Simulation summary

LaPd2SbP (P4/nmm), (100) surface, 8.9 Å film | HSE (remark: doubtful: it includes the strain energy of another functional's geometry) | surface energy σ 0.95 J m-2
ScPtNiSn (F-43m), (110) surface, 9.0 Å film | HSE (remark: doubtful: it includes the strain energy of another functional's geometry) | surface energy σ 1.23 J m-2
Ti₂NbPd₈ (C2/m), (001) surface, 18.0 Å thick film | PET-MAD-S 1.6 (machine-learned potential) | surface energy σ 1.94 J m-2
Mn2Ga3 (P4/m), (100) surface, 9.0 Å film | r²SCAN | surface energy σ 1.15 J m-2
PtSbAs (P2₁/c), (001) surface, 6.3 Å thick film | GGA-PBEsol | surface energy σ 0.87 J m-2
BeZn₄S₅ (R3m), (112̄0) surface, 5.6 Å thick film | PET-MAD-S 1.6 (machine-learned potential) | surface energy σ 0.56 J m-2
Ag₂TlAsS₄ (I222), (010) surface, 13.6 Å thick film | HISS (remark: doubtful: it includes the strain energy of another functional's geometry) | surface energy σ 0.15 J m-2
Cu4Al (I4/m), (101) surface, 9.2 Å film | HSE (remark: doubtful: it includes the strain energy of another functional's geometry) | surface energy σ 1.59 J m-2